ordered Sn0.8Si0.2 (space group P3) was studied in r²SCAN, where its net spin moment equals 0.00 μB per atom. Mn2MoO6 (space group C2/m) was studied in r²SCAN+U, where its calculated minimum direct energy gap equals 1.40 eV. Within r²SCAN, MnCoS2 (space group P3m1) is found to have a formation energy per atom of -0.79 eV per atom. Within r²SCAN, FeMnYB2 (space group I-4m2) (remark: the magnetic order is undecided) is found to have a net spin moment of 0.00 μB per atom. Within r²SCAN+U, WNi3O6 (space group R3) is found to have a maximum local magnetic moment of 1.68 μ_B, a saturation magnetisation μ_0M_s of 0.00 T and a min(E_non-FM) − EFM of -7 meV per magnetic atom. Within r²SCAN, V2Nb28Si5 (space group C2/m) (no spin) is found to have a volume per atom of 17.1 A^3/atom. Within r²SCAN, Si2B11P (space group Cmc2_1) is found to have a formation energy per atom of -0.10 eV per atom. Within r²SCAN+rVV10, NiMnTi2GeSi (112) (space group Pmn2_1) is found to have an E_surf of 2.18 J/m². Within r²SCAN, VTi6O12 (02-1) (space group P1) is found to have an E_surf of 0.95 J/m². CoGeS3 (space group P42/mnm) (double counting: following, bands: pbesol, kelvin: 600) was studied in PBEsol+DMFT at 600 K, where its spectral weight on magnetic ions normalised to the total at the poorer edge of the DMFT energy gap, assigned 0 if there is no gap or a broad band sets it equals 49 %. rhombohedral cesium germanium bromide was studied in r²SCAN+rVV10, where its density ρ equals 4.24 g/cm^3, its energy above the convex hull of competing phases equals -28 meV/atom and its crystal binding energy relative to isolated atoms equals 3.10 eV per atom. TaSiO4 (space group P321) was studied in r²SCAN, where its density ρ equals 5.38 g/cm^3, its energy above the convex hull of competing phases equals 66 meV/atom and its crystal binding energy relative to isolated atoms equals 6.90 eV per atom. Fe2SrO5 (space group R-3m) was studied in r²SCAN+U, where its density ρ equals 5.31 g/cm^3. Cu2LaCaO4 (space group Pmma) was studied in HSE06, where its calculated band gap equals 2.70 eV. Within r²SCAN, Mn2LiSbN (space group P4/mmm) is found to have a maximum local magnetic moment of 3.47 μ_B, a saturation magnetisation μ_0M_s of 0.00 T, an absolute spin polarisation at the Fermi level of 0.00 % and a min(E_non-FM) − EFM of -196 meV per magnetic atom. Within r²SCAN, RuZrSc2 (space group Fm-3m) is found to have a net spin moment of 0.45 μB per atom.